DFT results

crystal & symmetry & case & method & density of electronic states g(E) within roughly 0.2 eV on either side of the Fermi level [states/eV per atom] & average electron speed at the Fermi level [10⁵ m/s] \\
\hline
hexagonal close-packed Y & - & 1.5 GPa & AM05 & 1.913 & 2.671 \\
LuPd2Pb intermetallic & Fm-3m, cubic & at the lattice parameters of LuPd2Sn & LAK & 0.434 & 6.482 \\